Computed values

gas-phase ion-pair formation e⁻ + Ti(vinyl)Cl3 → TiCl3⁻ + C2H3⁺ + e⁻
functional: CCSD(T)//ωB97X-D3(BJ)
remark: not checked against measurements; a large triples correction
reaction threshold energy from thermochemistry at 0 K: 9.38 eV

single gas-phase pair of neutral S and La atoms, energy: CM frame, scattering: classical, potential: repulsive part, state: lowest found
functional: scalar-relativistic MP2
remark: not checked against measurements
momentum-transfer cross section at 100 eV: 4.68 Å²
momentum-transfer cross section at 300 eV: 2.80 Å²
momentum-transfer cross section at 1000 eV: 1.36 Å²

Co at the Σ9 (221)[1-10] symmetric tilt grain boundary in fcc Cu, substituting for Cu, 2.61 solute atoms per nm²
functional: r²SCAN + Landauer transport
remark: this method missed its lab check on pure metals' clean boundaries; the solute hardly binds there; the solute's site lies off the boundary plane; the functionals differ widely on the added resistance; what a magnetic solute adds depends strongly on the functional; may not be converged
specific resistance of the spin-up channel: 0.514 fΩ m²
specific resistance, ↓ spin channel only: 0.713 fΩ m²

α-Si3N4 in P31c, Zn in an interstitial position (Zn_i)
functional: r²SCAN
remark: the spin is unsure; a lower state may be missing
no. of unpaired electrons for defect charge +2: 0.0
no. of unpaired electrons for defect charge +1: 1
no. of unpaired electrons for defect charge 0: 0.0
m_loc(Zn), q = +1, PAW-sphere projection: 0.40 μB

amorphous InGaZnO_x (In/Ga/Zn molar ratio 2/1/1), O atom (bonded to 1 In, 2 Ga and 1 Zn at 1.94 to 2.39 Å), melt-quench model no. 4, without defects
functional: r²SCAN
remark: such values missed their lab check; a learned potential made the glass
C_Q (e²qQ/h) of ¹⁷O: -1.44 MHz
η (EFG): 0.50

Cu-doped Mo(111) (one substitutional dopant, site 0.7 Å below the surface)
functional: BEEF-vdW on rescaled rev-vdW-DF2 geometries
remark: the same calculation in rev-vdW-DF2 missed its lab check on pure metals; reference state: run without spin, though it may be magnetic
segregation energy ΔE_seg referenced to a like site 5.2 Å beneath the surface (negative values favour this site): -1.04 eV

Si2N2O in Cmc2_1, complex of a F dopant on an O site and an O-site vacancy (F_O–V_O), charge +1, atom: Si with 3 N at 1.68 Å and 1 F at 1.79 Å, 1.8 Å from the defect
functional: r²SCAN
ground-state Bader charge of Si: 3.10 e
Δq_Bader(Si) relative to the pristine bulk: -0.03 e

MoSi2 in I4/mmm, free-standing 1.13 nm thick (110) film, 5 atomic layers, with 5.6 F atoms/nm² adsorbed in an ordered layer on the top face, 300 K, current along [1-10]
functional: r²SCAN
remark: not checked against measurements
Sharvin conductance per width GSh/W at a Fermi-level offset of -0.2 eV: 6.58 G₀/nm
Sharvin conductance per width GSh/W at a Fermi-level offset of -0.1 eV: 4.54 G₀/nm
Sharvin conductance per width GSh/W at a Fermi-level offset of +0.1 eV: 3.53 G₀/nm
Sharvin conductance per width GSh/W at a Fermi-level offset of +0.2 eV: 4.56 G₀/nm